{"formula": "Fe-Ni-Sn compound FeNi₂Sn₂", "sg": "P3m1, #156", "xc": "r²SCAN", "ρ_calc [g/cm³]": 8.55, "decomposition energy (negative if stable) [meV/atom]": 128, "atomization energy per atom [eV/atom]": 4.14, "DOS(EF) [per eV per atom]": 0.42}
{"formula": "NaBiCu2O4", "sg": "P4/nmm", "xc": "r²SCAN", "ρ_calc [g/cm³]": 6.38, "decomposition energy (negative if stable) [meV/atom]": 27, "atomization energy per atom [eV/atom]": 3.91}
{"formula": "Mn₄AsCl₅", "sg": "Cmmm, #65", "xc": "r2SCAN+U", "ρ_calc [g/cm³]": 3.57, "decomposition energy (negative if stable) [meV/atom]": 2}
{"formula": "NaBF₄", "sg": "P6₄22, #181", "xc": "GGA-PBE", "ρ_calc [g/cm³]": 2.07, "decomposition energy (negative if stable) [meV/atom]": -168, "atomization energy per atom [eV/atom]": 4.94, "observed": "NaBF4 (ferruccite, Cmcm): density = 2.4 g/cm³"}